First-principles data

PBEsol gives Al4ScAs3Se3 [Pmm2] a polycrystalline longitudinal sound velocity of 4.080 km s⁻¹, a transverse wave speed cT in a polycrystalline solid of 1.989 km s⁻¹ and a ΘD (elastic) of 227.4 K.
PBEsol predicts that Au2Pd3NiTa2 [C222] has a polycrystalline longitudinal sound velocity of 4.635 km s⁻¹, a transverse wave speed cT in a polycrystalline solid of 2.237 km s⁻¹ and a ΘD (elastic) of 303.0 K.
PBEsol gives Co2Pt4Ni3 [C2/m] a polycrystalline longitudinal sound velocity of 4.857 km s⁻¹, a transverse wave speed cT in a polycrystalline solid of 2.381 km s⁻¹ and a ΘD (elastic) of 341.0 K.
SevenNet-l3i5 (machine-learned potential) gives NpO [Fm-3m] a polycrystalline longitudinal sound velocity of 4.572 km s⁻¹, a transverse wave speed cT in a polycrystalline solid of 2.596 km s⁻¹ and a ΘD (elastic) of 353.7 K.
PBEsol gives NiPtCo4Fe4 [Amm2] a polycrystalline longitudinal sound velocity of 5.530 km s⁻¹, a transverse wave speed cT in a polycrystalline solid of 2.888 km s⁻¹ and a ΘD (elastic) of 429.1 K.
PET-OMat-S (machine-learned potential) predicts that ZnPdZrMg [F-43m] has a polycrystalline longitudinal sound velocity of 4.817 km s⁻¹, a transverse wave speed cT in a polycrystalline solid of 2.459 km s⁻¹ and a ΘD (elastic) of 315.3 K.
PBEsol predicts that MoVSi2Ge2 [Aem2] has a polycrystalline longitudinal sound velocity of 7.294 km s⁻¹, a transverse wave speed cT in a polycrystalline solid of 4.529 km s⁻¹ and a ΘD (elastic) of 620.7 K.
r2SCAN predicts that PdNi3 [R-3m] has a polycrystalline longitudinal sound velocity of 5.678 km s⁻¹, a transverse wave speed cT in a polycrystalline solid of 2.962 km s⁻¹ and a ΘD (elastic) of 432.9 K.
PBEsol predicts that Ga2Al2La3 [Immm] has a polycrystalline longitudinal sound velocity of 3.881 km s⁻¹, a transverse wave speed cT in a polycrystalline solid of 2.032 km s⁻¹ and a ΘD (elastic) of 228.4 K.
PET-MAD-S 1.6 (machine-learned potential) predicts that NH4At [P-43m] has a polycrystalline longitudinal sound velocity of 2.040 km s⁻¹, a transverse wave speed cT in a polycrystalline solid of 0.999 km s⁻¹ and a ΘD (elastic) of 136.5 K.
PBEsol gives Zn2Pd12NbTa [I4/mmm] a polycrystalline longitudinal sound velocity of 5.098 km s⁻¹, a transverse wave speed cT in a polycrystalline solid of 2.611 km s⁻¹ and a ΘD (elastic) of 356.2 K.
MACE-MPA-0+D3(BJ) (machine-learned potential) predicts that In9Al3P2Sb10 [Cm] has a polycrystalline longitudinal sound velocity of 3.818 km s⁻¹, a transverse wave speed cT in a polycrystalline solid of 1.913 km s⁻¹ and a ΘD (elastic) of 202.6 K.
PBEsol gives InKCs2F4 [Cm] a polycrystalline longitudinal sound velocity of 2.520 km s⁻¹, a transverse wave speed cT in a polycrystalline solid of 1.226 km s⁻¹ and a ΘD (elastic) of 141.6 K.
PBEsol predicts that Al2Zr3Hf [P-3m1] has a polycrystalline longitudinal sound velocity of 5.199 km s⁻¹, a transverse wave speed cT in a polycrystalline solid of 2.889 km s⁻¹ and a ΘD (elastic) of 354.1 K.
PBEsol predicts that zincblende manganese telluride has a polycrystalline longitudinal sound velocity of 3.123 km s⁻¹, a transverse wave speed cT in a polycrystalline solid of 1.407 km s⁻¹ and a ΘD (elastic) of 151.6 K. In experiments on MnTe (hexagonal, P63/mmc), the longitudinal speed of sound is 3.42 km/s (82 K, in 40 kOe magnetic field), the transverse speed of sound is 1.73 km/s (321 K, in 40 kOe magnetic field) and the Debye temperature is 160 K.
PBEsol gives half-Heusler PtTiGe a polycrystalline longitudinal sound velocity of 5.006 km s⁻¹, a transverse wave speed cT in a polycrystalline solid of 2.524 km s⁻¹ and a ΘD (elastic) of 325.8 K.
PBEsol predicts that GaEu [C2/m] has a polycrystalline longitudinal sound velocity of 3.030 km s⁻¹, a transverse wave speed cT in a polycrystalline solid of 1.646 km s⁻¹ and a ΘD (elastic) of 189.8 K.
LDA predicts that Cu4ICl3 [P-43m] has a polycrystalline longitudinal sound velocity of 3.912 km s⁻¹, a transverse wave speed cT in a polycrystalline solid of 1.479 km s⁻¹ and a ΘD (elastic) of 184.2 K.
PBEsol gives Lu2HfIn5 [Cmmm] a polycrystalline longitudinal sound velocity of 3.532 km s⁻¹, a transverse wave speed cT in a polycrystalline solid of 1.958 km s⁻¹ and a ΘD (elastic) of 229.4 K.
HSE06 gives Mn6WMo2Si3 [C2/m] a polycrystalline longitudinal sound velocity of 7.504 km s⁻¹, a transverse wave speed cT in a polycrystalline solid of 4.345 km s⁻¹ and a ΘD (elastic) of 631.7 K.
PBEsol gives PdNiPt2Zr4 [Pm] a polycrystalline longitudinal sound velocity of 4.580 km s⁻¹, a transverse wave speed cT in a polycrystalline solid of 2.016 km s⁻¹ and a ΘD (elastic) of 258.2 K.
PBEsol predicts that MnB3 [C2/m] has a polycrystalline longitudinal sound velocity of 9.977 km s⁻¹, a transverse wave speed cT in a polycrystalline solid of 5.745 km s⁻¹ and a ΘD (elastic) of 981.8 K.
PBEsol predicts that Fe2Co3Ni2 [C2/m] has a polycrystalline longitudinal sound velocity of 6.330 km s⁻¹, a transverse wave speed cT in a polycrystalline solid of 3.354 km s⁻¹ and a ΘD (elastic) of 507.6 K.
PET-OMat-S (machine-learned potential) predicts that FeMn2Ge [F-43m] has a polycrystalline longitudinal sound velocity of 6.435 km s⁻¹, a transverse wave speed cT in a polycrystalline solid of 3.508 km s⁻¹ and a ΘD (elastic) of 514.4 K.